Computed values

## ZrO₂ in the tetragonal P42/nmc phase with 3.12% zinc and 3.12% tungsten substitution on the cation sublattice, zero external stress, random alloy modelled by one Zr₃₀ZnWO₆₄ SQS
r2SCAN+rVV10 results
mean Bader charge of Zn: 1.39 e
mean Bader charge of Zr: 2.69 e
mean Bader charge of W: 3.14 e
mean Bader charge of O: -1.33 e